formula  space group  theory  remark  result
ZrI₄  C2/c  RPBE//rev-vdW-DF2  not checked against measurements; has imaginary modes  harmonic ΔG of formation from Zr(s) + I2(g) at 200 °C and 1 bar I2 -0.620 eV per atom; harmonic ΔG of formation from Zr(s) + I2(g) at 300 °C and 1 bar I2 -0.559 eV per atom; harmonic ΔG of formation from Zr(s) + I2(g) at 400 °C and 1 bar I2 -0.500 eV per atom
Sc₅Cl₈  C2/m  rev-vdW-DF2  not checked against measurements; has imaginary modes; open d shells are described poorly without a U  harmonic ΔG of formation from Sc(s) + Cl₂(g) at 200 °C and 1 bar Cl₂ -1.710 eV per atom; harmonic ΔG of formation from Sc(s) + Cl₂(g) at 300 °C and 1 bar Cl₂ -1.661 eV per atom; harmonic ΔG of formation from Sc(s) + Cl₂(g) at 400 °C and 1 bar Cl₂ -1.613 eV per atom
CrB-type AlZr  Cmcm  rev-vdW-DF2  not checked against measurements  harmonic formation free energy at 200 °C -0.447 eV per atom; harmonic formation free energy at 300 °C -0.442 eV per atom; harmonic formation free energy at 400 °C -0.437 eV per atom
MgZn2-type Zn₂Ti  -  rev-vdW-DF2  not checked against measurements  harmonic formation free energy at 200 °C -0.166 eV per atom; harmonic formation free energy at 300 °C -0.160 eV per atom; harmonic formation free energy at 400 °C -0.154 eV per atom
Nb5P3  Pnma  r2SCAN+rVV10//rev-vdW-DF2  not checked against measurements  harmonic Gibbs free energy of formation at 200 °C from solid Nb and black phosphorus -0.974 eV per atom; harmonic Gibbs free energy of formation at 300 °C from solid Nb and black phosphorus -0.967 eV per atom; harmonic Gibbs free energy of formation at 400 °C from solid Nb and black phosphorus -0.961 eV per atom
ScB12  Fm-3m  rev-vdW-DF2  not checked against measurements  harmonic formation free energy at 200 °C -0.241 eV per atom; harmonic formation free energy at 300 °C -0.243 eV per atom; harmonic formation free energy at 400 °C -0.245 eV per atom
palladinite (PdO)  -  RPBE//rev-vdW-DF2  not checked against measurements; counts from a falsely ferromagnetic state of an element  harmonic ΔG of formation from Pd(s) + O₂(g) at 200 °C and 1 bar O₂ -0.074 eV per atom; harmonic ΔG of formation from Pd(s) + O₂(g) at 300 °C and 1 bar O₂ -0.026 eV per atom; harmonic ΔG of formation from Pd(s) + O₂(g) at 400 °C and 1 bar O₂ 0.023 eV per atom
rock-salt VN  Fm-3m  optB88-vdW//rev-vdW-DF2  not checked against measurements; has imaginary modes  harmonic ΔG of formation from V(s) + N₂(g) at 200 °C and 1 bar N₂ -0.988 eV per atom; harmonic ΔG of formation from V(s) + N₂(g) at 300 °C and 1 bar N₂ -0.953 eV per atom; harmonic ΔG of formation from V(s) + N₂(g) at 400 °C and 1 bar N₂ -0.917 eV per atom